Simulation summary

DFT (r2SCAN) predicts that an IrRhSb2TaY(100) slab (space group I212121, no. 24) has a surface energy of 1.6 J/m^2.
r2SCAN+rVV10 gives the (11-24) surface of BaAgP (space group P63/mmc) a surface energy of 0.9 J/m^2.
DFT (r2SCAN) predicts that the (21-30) facet of Er3Ru4Al12 intermetallic (space group P63/mmc, no. 194) has a surface energy of 1.8 J/m^2.
DFT (r2SCAN) predicts that the (100) facet of SrAuAl4 intermetallic (space group Cmcm, no. 63) has a surface energy of 0.9 J/m^2.
r2SCAN+rVV10 predicts that the (110) surface of RbNbSe3 (space group P212121) (another cut) has a surface energy of 0.4 J/m^2.
DFT (r2SCAN) gives the (102) surface of ZnBe3Te4 (space group C2) a surface energy of 0.4 J/m^2.
DFT (r2SCAN) predicts that the (011) surface of YRuBeB (space group Pna21) (remark: may be polar) has a surface energy of 1.9 J/m^2.
DFT (r2SCAN) gives the (11-1) facet of erbium bismuth oxide ErBiO4 (space group P2/c, no. 13) a surface energy of 0.9 J/m^2.